Calculated properties

r2SCAN predicts that tetragonal YMnRuSi2 in I-4m2 has an absorption of a small sphere in water (400 to 700 nm) of 16 μm²/μm³ and an absorption of a small sphere in water (700 to 1350 nm) of 4.7 μm²/μm³. r2SCAN gives NpPtPH in P3m1 an absorption of a small sphere in water (400 to 700 nm) of 13 μm²/μm³ and an absorption of a small sphere in water (700 to 1350 nm) of 7.1 μm²/μm³. r²SCAN+rVV10 predicts that monoclinic Ag2BiSbTe4 in P2/m has an absorption of a small sphere in water (400 to 700 nm) of 5.6 μm²/μm³ and an absorption of a small sphere in water (700 to 1350 nm) of 0.91 μm²/μm³. r2SCAN predicts that tetragonal BaMg2PtIn in I4mm has an absorption of a small sphere in water (400 to 700 nm) of 29 μm²/μm³ and an absorption of a small sphere in water (700 to 1350 nm) of 5.0 μm²/μm³. r2SCAN predicts that hexagonal CeIrGeH in P-6m2 has an absorption of a small sphere in water (400 to 700 nm) of 18 μm²/μm³ and an absorption of a small sphere in water (700 to 1350 nm) of 3.8 μm²/μm³. r2SCAN predicts that Mg3PtAg2 in P-3m1 has an absorption of a small sphere in water (400 to 700 nm) of 19 μm²/μm³ and an absorption of a small sphere in water (700 to 1350 nm) of 2.0 μm²/μm³. r2SCAN predicts that Y3PdAl2 in P4/mmm has an absorption of a small sphere in water (400 to 700 nm) of 16 μm²/μm³ and an absorption of a small sphere in water (700 to 1350 nm) of 4.8 μm²/μm³. r2SCAN gives cubic BaMg3Pt in Pm-3m an absorption of a small sphere in water (400 to 700 nm) of 18 μm²/μm³ and an absorption of a small sphere in water (700 to 1350 nm) of 11 μm²/μm³. r2SCAN gives hexagonal Ca2Zn3Al6 in P-62m an absorption of a small sphere in water (400 to 700 nm) of 8.1 μm²/μm³ and an absorption of a small sphere in water (700 to 1350 nm) of 4.0 μm²/μm³. r2SCAN gives hexagonal LiPd6Si4 in P-6m2 an absorption of a small sphere in water (400 to 700 nm) of 16 μm²/μm³ and an absorption of a small sphere in water (700 to 1350 nm) of 5.6 μm²/μm³. r2SCAN gives orthorhombic NiP2 (nickel diphosphide) in Pnnm an absorption of a small sphere in water (400 to 700 nm) of 7.5 μm²/μm³ and an absorption of a small sphere in water (700 to 1350 nm) of 1.8 μm²/μm³. r2SCAN gives RuAsO4 in I41md an absorption of a small sphere in water (400 to 700 nm) of 13 μm²/μm³ and an absorption of a small sphere in water (700 to 1350 nm) of 6.1 μm²/μm³. r2SCAN gives hexagonal K3NaOs2O9 in P6_3/mmc an absorption of a small sphere in water (400 to 700 nm) of 3.0 μm²/μm³ and an absorption of a small sphere in water (700 to 1350 nm) of 8.4 μm²/μm³. r2SCAN predicts that Ta6AlGe in Pm-3 has an absorption of a small sphere in water (400 to 700 nm) of 12 μm²/μm³ and an absorption of a small sphere in water (700 to 1350 nm) of 4.9 μm²/μm³. r2SCAN gives orthorhombic Ta5Nb6Sb in Immm an absorption of a small sphere in water (400 to 700 nm) of 14 μm²/μm³ and an absorption of a small sphere in water (700 to 1350 nm) of 3.9 μm²/μm³. r²SCAN+rVV10 predicts that NiHfTe2 in Cmce has an absorption of a small sphere in water (400 to 700 nm) of 12 μm²/μm³ and an absorption of a small sphere in water (700 to 1350 nm) of 5.3 μm²/μm³. r2SCAN gives Sc2Mg2Au3 in R-3m an absorption of a small sphere in water (400 to 700 nm) of 23 μm²/μm³ and an absorption of a small sphere in water (700 to 1350 nm) of 4.2 μm²/μm³. r2SCAN gives tetragonal LaRh3P in I4mm an absorption of a small sphere in water (400 to 700 nm) of 13 μm²/μm³ and an absorption of a small sphere in water (700 to 1350 nm) of 3.9 μm²/μm³. r2SCAN gives orthorhombic Ca2ZnAl in Amm2 an absorption of a small sphere in water (400 to 700 nm) of 34 μm²/μm³ and an absorption of a small sphere in water (700 to 1350 nm) of 5.0 μm²/μm³. r2SCAN predicts that tetragonal LaNiPtSn2 in P4/nmm has an absorption of a small sphere in water (400 to 700 nm) of 20 μm²/μm³ and an absorption of a small sphere in water (700 to 1350 nm) of 7.1 μm²/μm³. r2SCAN gives tetragonal HfRuAl5 in P4/mmm an absorption of a small sphere in water (400 to 700 nm) of 16 μm²/μm³ and an absorption of a small sphere in water (700 to 1350 nm) of 7.5 μm²/μm³. r2SCAN gives tetragonal SrLa3Ge8 in P-4m2 an absorption of a small sphere in water (400 to 700 nm) of 17 μm²/μm³ and an absorption of a small sphere in water (700 to 1350 nm) of 5.0 μm²/μm³. r2SCAN gives Ir2AgGa2 in P4/mbm an absorption of a small sphere in water (400 to 700 nm) of 19 μm²/μm³ and an absorption of a small sphere in water (700 to 1350 nm) of 6.8 μm²/μm³. r2SCAN predicts that Zr2AgZn in P4mm has an absorption of a small sphere in water (400 to 700 nm) of 13 μm²/μm³ and an absorption of a small sphere in water (700 to 1350 nm) of 4.8 μm²/μm³. r2SCAN predicts that hexagonal V4GeAsN2 in P-6m2 has an absorption of a small sphere in water (400 to 700 nm) of 15 μm²/μm³ and an absorption of a small sphere in water (700 to 1350 nm) of 4.0 μm²/μm³. r²SCAN+rVV10 gives monoclinic Ag5Te6 in C2/m an absorption of a small sphere in water (400 to 700 nm) of 50 μm²/μm³ and an absorption of a small sphere in water (700 to 1350 nm) of 2.2 μm²/μm³. r2SCAN gives monoclinic Mg2NiSn2 in C2/m an absorption of a small sphere in water (400 to 700 nm) of 11 μm²/μm³ and an absorption of a small sphere in water (700 to 1350 nm) of 5.2 μm²/μm³. r2SCAN predicts that tetragonal Nb4Ru5Al in P4/mmm has an absorption of a small sphere in water (400 to 700 nm) of 7.5 μm²/μm³ and an absorption of a small sphere in water (700 to 1350 nm) of 4.6 μm²/μm³. r²SCAN+rVV10 predicts that Ca3MgNi2 in C2/m has an absorption of a small sphere in water (400 to 700 nm) of 33 μm²/μm³ and an absorption of a small sphere in water (700 to 1350 nm) of 8.3 μm²/μm³. r2SCAN predicts that tetragonal Ca2Ni4InGe3 in P-4m2 has an absorption of a small sphere in water (400 to 700 nm) of 28 μm²/μm³ and an absorption of a small sphere in water (700 to 1350 nm) of 5.9 μm²/μm³. r2SCAN gives orthorhombic ScIr6Ga5 in Immm an absorption of a small sphere in water (400 to 700 nm) of 12 μm²/μm³ and an absorption of a small sphere in water (700 to 1350 nm) of 5.7 μm²/μm³. r2SCAN gives tetragonal Nb5ZnB2 in I4/mcm an absorption of a small sphere in water (400 to 700 nm) of 12 μm²/μm³ and an absorption of a small sphere in water (700 to 1350 nm) of 4.5 μm²/μm³.